| compound | space group | system | observed | functional | result |
|---|---|---|---|---|---|
| ordered InAs0.5P0.5 | P4/mmm | 1 + 1 superlattice | - | HSE06 hybrid DFT | average DOS within approximately ±0.4 eV of the Fermi level 0.404 states/eV per atom |
| TaPt3 | P-6m2 | - | - | DFT (PBEsol) | average DOS within approximately ±0.4 eV of the Fermi level 0.687 states/eV per atom |
| NiIr3La2P4 | P-4m2 | - | - | r2SCAN meta-GGA | average DOS within approximately ±0.4 eV of the Fermi level 0.535 states/eV per atom |
| ZnRuY2C | P4/mmm | - | - | DFT-LDA | average DOS within approximately ±0.4 eV of the Fermi level 0.401 states/eV per atom |
| rock-salt InSb | Fm-3m | - | - | DFT-LDA | average DOS within approximately ±0.4 eV of the Fermi level 0.610 states/eV per atom |
| AgKCsF5 | Pmmm | 1 + 1 superlattice | - | optPBE-vdW | average DOS within approximately ±0.4 eV of the Fermi level 0.431 states/eV per atom |
| VWB2 | Imm2 | - | - | DFT (PBEsol) | average DOS within approximately ±0.4 eV of the Fermi level 0.517 states/eV per atom |
| Ti2CdSi | R-3m | - | - | WC | average DOS within approximately ±0.4 eV of the Fermi level 0.776 states/eV per atom |
| L12 Ni3Pt | - | - | - | HSE06 hybrid DFT | average DOS within approximately ±0.4 eV of the Fermi level 0.480 states/eV per atom; electron spin polarization in an energy window around EF -51.43 %; largest local spin magnetic moment μ_spin 0.942 μB |
| Sn4AuNi | P4/mmm | - | - | r2SCAN meta-GGA | average DOS within approximately ±0.4 eV of the Fermi level 0.423 states/eV per atom |
| TaWN | P4/nmm | - | - | mBEEF | average DOS within approximately ±0.4 eV of the Fermi level 0.264 states/eV per atom |
| VNbSe4 | R3m | 1 + 1 superlattice | - | optB88-vdW | average DOS within approximately ±0.4 eV of the Fermi level 0.523 states/eV per atom; electron spin polarization in an energy window around EF -19.50 %; largest local spin magnetic moment μ_spin 0.843 μB |
| La2FeRuAl6 | P4/mmm | 2 + 2 superlattice | - | revTPSS | average DOS within approximately ±0.4 eV of the Fermi level 0.348 states/eV per atom |
| Sc6AsPS4 | Pmmn | 2 + 2 superlattice | - | BEEF-vdW | average DOS within approximately ±0.4 eV of the Fermi level 0.468 states/eV per atom |
| Cr4Mn6AlIn | P4/mmm | 1 + 1 superlattice | - | DFT (PBEsol) | average DOS within approximately ±0.4 eV of the Fermi level 0.968 states/eV per atom |
| Y2AuPb | P21/m | - | - | OFR2 | average DOS within approximately ±0.4 eV of the Fermi level 0.768 states/eV per atom |
| Al3OsHf2 | P63/mmc | - | - | MS0 | average DOS within approximately ±0.4 eV of the Fermi level 0.604 states/eV per atom |
| Cu5In | P-3m1 | - | - | MS-PBEl | average DOS within approximately ±0.4 eV of the Fermi level 0.308 states/eV per atom |
| ordered GePoTe0.5S0.5 | Pm | 1 + 1 superlattice | - | r²SCAN+rVV10 | average DOS within approximately ±0.4 eV of the Fermi level 0.252 states/eV per atom |
| Pt8CeLa | P4/mmm | 1 + 1 superlattice | - | DFT (PBEsol) | average DOS within approximately ±0.4 eV of the Fermi level 1.327 states/eV per atom; G_VRH 28.61 GPa; VRH Young's modulus 81.52 GPa; Poisson's ratio from the Hill-averaged bulk and shear moduli 0.424; polycrystalline P-wave velocity 3.616 km/s; polycrystalline transverse sound velocity 1.310 km/s |
| Al2Ni4Ir2C | P4/mmm | - | - | TPSS | average DOS within approximately ±0.4 eV of the Fermi level 0.389 states/eV per atom |
| TaVSi4 | P4/nmm | 2 + 2 superlattice | - | DFT (PBEsol) | average DOS within approximately ±0.4 eV of the Fermi level 0.366 states/eV per atom |
| MgPtAl | P63/mmc | - | - | r2SCAN meta-GGA | average DOS within approximately ±0.4 eV of the Fermi level 0.292 states/eV per atom |
| WTaHf2Si2 | Pmn21 | 2 + 2 superlattice | - | AM05 | average DOS within approximately ±0.4 eV of the Fermi level 0.267 states/eV per atom |
| CaMgLa2Ga8 | P-4m2 | 1 + 1 superlattice | - | HSE12 | average DOS within approximately ±0.4 eV of the Fermi level 0.427 states/eV per atom |
| ordered MnRhCoAl0.5Ga0.5 | P-4m2 | 1 + 1 superlattice | - | DFT-LDA | average DOS within approximately ±0.4 eV of the Fermi level 0.597 states/eV per atom; electron spin polarization in an energy window around EF 74.44 %; G_VRH 100.5 GPa; VRH Young's modulus 263.6 GPa; largest local spin magnetic moment μ_spin 2.973 μB; magnetocrystalline anisotropy per atom (positive favours an easy axis over an easy plane) 0.001 meV atom⁻¹ |
| CuCoLaSi2 | P4/nmm | - | - | r2SCAN meta-GGA | average DOS within approximately ±0.4 eV of the Fermi level 0.610 states/eV per atom |
| AlB2-type HfB2 | P6/mmm | - | shear modulus 228 GPa, Young's modulus 500 GPa (AlB2 type) | DFT-LDA | average DOS within approximately ±0.4 eV of the Fermi level 0.098 states/eV per atom; G_VRH 270.4 GPa; VRH Young's modulus 615.2 GPa; elastic stiffness c11 652.7 GPa; elastic stiffness c12 71.07 GPa; elastic stiffness c13 145.7 GPa |
| GaNiIrLi | F-43m | - | - | M11-L | average DOS within approximately ±0.4 eV of the Fermi level 0.302 states/eV per atom |
| Os4Ga | I4/m | - | - | WC | average DOS within approximately ±0.4 eV of the Fermi level 0.969 states/eV per atom |
| Sc4Mn4Si3Ge | Pm | - | - | DFT (PBEsol) | average DOS within approximately ±0.4 eV of the Fermi level 0.872 states/eV per atom; electron spin polarization in an energy window around EF -15.26 %; largest local spin magnetic moment μ_spin 1.794 μB |
| Sn2Au5Cu5 | P2 | 1 + 1 superlattice | - | OFR2 | average DOS within approximately ±0.4 eV of the Fermi level 0.293 states/eV per atom |